HSE06@PBE predicts that cubic perovskite AlYO3 (at 2 GPa) has a calculated band gap of 4.72 eV.
r2SCAN meta-GGA gives Na3YCl6 (space group Fm-3m) a calculated band gap of 4.67 eV.